According to r2SCAN+rVV10, an atomic Cl adsorbate on a bare monoclinic HfO2(001) slab (adsorbate surface density 0.95 × 10¹⁸ m⁻²) (remark: the surface is metastable, as it has a lower form; a bond of the surface opens) has a shortest bond from adsorbate Cl to surface Hf of 2.49 Å.